β-beryllium oxide, at a pressure of 10 GPa | DFT (r2SCAN) (remark: without LO-TO splitting) | highest optical phonon frequency at Γ: 1022 cm-1; vs lab value: BeO (bromellite, P63mc) at ambient pressure: highest zone-centre phonon 1097 cm⁻¹ (Raman)
Sc2ZrGaC (P4/mmm), at the lattice parameters of Sc2TiGaC | hybrid DFT (HSE06) (remark: without LO-TO splitting) | highest optical phonon frequency at Γ: 801 cm-1
Al8P5Sb3 (Pm) | PET-OMAD-S (machine-learned potential) (remark: without LO-TO splitting) | highest optical phonon frequency at Γ: 428 cm-1
LiCaRuGa3 (R3m), +1.5% (0001) biaxial strain, out-of-plane dimension fixed | hybrid DFT (HSE06) (remark: without LO-TO splitting) | highest optical phonon frequency at Γ: 358 cm-1
Ti4GaSn (P-6m2) | DFT (r2SCAN) (remark: without LO-TO splitting) | highest optical phonon frequency at Γ: 311 cm-1
Ga5Al2P3Sb4 (R3m), (0001)-plane biaxial strain: +3% | DFT (PBEsol) (remark: doubtful: differences from other cells or methods may come from unequal k-meshes, smearings or other settings; without LO-TO splitting) | highest optical phonon frequency at Γ: 420 cm-1
ZrTi2Al2 (P4/mbm) | DFT (PBEsol) (remark: without LO-TO splitting) | highest optical phonon frequency at Γ: 433 cm-1
Hg4ZnS4Se (R3m) | Stillinger-Weber (force field) (remark: without LO-TO splitting) | highest optical phonon frequency at Γ: 406 cm-1
CsIBr2 (R-3m) | PBEsol+D4 (remark: without LO-TO splitting) | highest optical phonon frequency at Γ: 172 cm-1
In3AlPAs3 (R3m), +3% uniaxial deformation along [1-100], cell otherwise fixed | DFT (r2SCAN) (remark: without LO-TO splitting) | highest optical phonon frequency at Γ: 355 cm-1
Na3Ca3P2Sb (P-62m) | DFT (r2SCAN) (remark: without LO-TO splitting) | highest optical phonon frequency at Γ: 248 cm-1
BaZnGa (P63/mmc), on the lattice of SrZnGa | DFT (r2SCAN) (remark: without LO-TO splitting) | highest optical phonon frequency at Γ: 182 cm-1
InB4N2As3 (R3m) | SevenNet-0 (machine-learned potential) (remark: without LO-TO splitting) | highest optical phonon frequency at Γ: 977 cm-1
CsKPdGe2 (P-6m2) | MACE-MPA-0 (machine-learned potential) (remark: without LO-TO splitting) | highest optical phonon frequency at Γ: 311 cm-1
MgAlGaSnAs4 (I-4) | hybrid DFT (HSE06) (remark: without LO-TO splitting) | highest optical phonon frequency at Γ: 338 cm-1
CdAs2 (cadmium diarsenide) (I4_122), uniaxial strain ε = -1.5% along [110] | DFT (PBEsol) (remark: without LO-TO splitting) | highest optical phonon frequency at Γ: 253 cm-1
B20 PtAl | CHGNet 0.3.0 (machine-learned potential) (remark: without LO-TO splitting) | highest optical phonon frequency at Γ: 282 cm-1
Sr2RuTlO6 (Fm-3m) | DFT (r2SCAN) (remark: not the ground state; without LO-TO splitting) | highest optical phonon frequency at Γ: 803 cm-1
Cs2SnZn2Te4 (C2/m) | DFT (r2SCAN) (remark: without LO-TO splitting) | highest optical phonon frequency at Γ: 193 cm-1
Sr2MnO4 (I4/mmm) | SevenNet-l3i5 (machine-learned potential) (remark: not the ground state; without LO-TO splitting) | highest optical phonon frequency at Γ: 468 cm-1
Li2Cu (I4/mmm) | hybrid DFT (HSE06) (remark: without LO-TO splitting) | highest optical phonon frequency at Γ: 338 cm-1
CdZn4Se4Te (Imm2), at a pressure of 1.5 GPa | DFT (PBEsol) (remark: without LO-TO splitting) | highest optical phonon frequency at Γ: 233 cm-1
In3AlP3Sb (Cm), at the lattice parameters of Ga3AlP3Sb | DFT (r2SCAN) (remark: without LO-TO splitting) | highest optical phonon frequency at Γ: 513 cm-1
AlBP2 (P-4m2), at a pressure of 4 GPa | PET-MAD-S 1.6 (machine-learned potential) (remark: without LO-TO splitting) | highest optical phonon frequency at Γ: 706 cm-1